Computed values

We ran DD-r2SCAN on the Li-Mg pair (Li_{Ga}–Mg_{Ga}) in alpha-GaN (most stable geometry for each charge state) (remark: the pair may not be bound; not checked against measurements) and found that its (2−/−) thermodynamic transition level above the valence band edge is 1.31 eV, its pressure derivative of the (-1/-2) level position above the valence-band maximum is -4 meV/GPa and its pressure coefficient of E_C − ε(-1/-2) is 42 meV/GPa.

We ran DD-RSH-CAM on an Ar interstitial (Arᵢ) in cubic SrTiO₃ (remark: the carriers may be the host's own; a lower state may be missing; the guest may have taken a host atom's site; this method missed its lab check) and found that its (0/2+) thermodynamic transition level above the valence band edge is 2.59 eV and its (0/2+) thermodynamic transition level below the conduction band edge is 1.68 eV.

When the Si-Zr pair (Si_{Y}–Zr_{Y}) in cubic Y₂O₃ [Ia3̄] (most stable geometry for each charge state) is calculated with r²SCAN (remark: its two charges lie on unlike sites or axes; not checked against measurements), the (−/0) thermodynamic transition level above the valence band edge is 4.28 eV, the pressure derivative of the (0/-1) level position above the valence-band maximum is 55 meV/GPa and the pressure coefficient of E_C − ε(0/-1) is -28 meV/GPa.

We ran DD-RSH-CAM on a substitutional Nb impurity at the In site (Nb_{In}) in InAlP₂ [P4̄m2] (remark: less sure for a partly filled d or f shell; a charge may not be stable) and found that its (+/2+) thermodynamic transition level above the valence band edge is 0.16 eV and its (+/2+) thermodynamic transition level below the conduction band edge is 2.22 eV.

When the Mg-vacancy pair (Mg_{Al}–V_{O}) in sapphire (Al₂O₃) (M_tot = 1 μ_B at q = 0, M_tot = 0 μ_B at q = -1) is calculated with r²SCAN (remark: this method missed its lab check), the (−/0) thermodynamic transition level above the valence band edge is 3.92 eV and the (−/0) thermodynamic transition level below the conduction band edge is 3.23 eV.

When a substitutional Pt impurity at the Mg site (Pt_{Mg}) in rocksalt MgO (M_tot = 0 μ_B at q = +2, M_tot = 1 μ_B at q = +1) is calculated with HISS (remark: this method missed its lab check), the (+/2+) thermodynamic transition level above the valence band edge is 3.26 eV and the (+/2+) thermodynamic transition level below the conduction band edge is 4.55 eV.

We ran HSE on interstitial Pt in ZrSiO4 [I41/amd] (remark: a lower state may be missing; spin-orbit coupling matters here, and is left out; less sure for a partly filled d or f shell; the host's gap may be too narrow; this method missed its lab check) and found that its (2−/0) thermodynamic transition level above the valence band edge is 5.02 eV and its (2−/0) thermodynamic transition level below the conduction band edge is 1.44 eV.

When a Tc substitutional (Tc_{Si}) in Si-I (M_tot = 2 μ_B at q = +1, M_tot = 1 μ_B at q = 0) is calculated with HSE, the (0/+) thermodynamic transition level above the valence band edge is 0.03 eV and the (0/+) thermodynamic transition level below the conduction band edge is 1.11 eV. When Si (Fd-3m) is measured, the defect level below the conduction band is 0.35 eV (for Tc, donor).